crystal & symmetry & system & theory & defect formation energy [eV] \\
\hline
CaPb2MgO6 & R3, #146 & neutral O vacancy (VO), O-rich conditions & r²SCAN & 2.21 \\
Tm2SbTe3 & P-4m2, #115 & neutral Te vacancy (VTe), Te-rich conditions & r2SCAN+rVV10 & 0.49 \\
ZrAuGa & P63mc, #186 & neutral Ga vacancy (VGa), Ga-rich conditions & r²SCAN & 2.69 \\
CsHf2N3 & P-3m1, #164 & neutral N vacancy (VN), N-rich conditions & r²SCAN & 3.35 \\
Li7BiSe2 & Immm, #71 & neutral Se vacancy (VSe), Se-rich conditions & r²SCAN & 4.71 \\
vanadium(II) phosphate & P21/c, #14 & neutral vanadium vacancy (Vac_{V}), V-rich conditions & r2SCAN+U & 1.82 \\
Sr9Bi2Te6 & P-4m2, #115 & neutral Te vacancy (VTe), Te-rich conditions & r2SCAN+rVV10 & 4.53 \\
LiSr3AlSb2Se2 & P2/m, #10 & neutral Se vacancy (VSe), Se-rich conditions & r2SCANh & 5.24 \\